1. Au(111) (clean surface), ordered monolayer of the phosphonic acid C11H23O3P (R-PO(OH)2 → RPO3H* + ½ H2, R = undec-10-enyl), 3.92 molecules per nm², 2 per cell: optB88-vdW on rev-vdW-DF2 geometries (remark: not checked against measurements; noisy by about 0.05 eV; without the herringbone reconstruction) substrate work function before coating 5.51 eV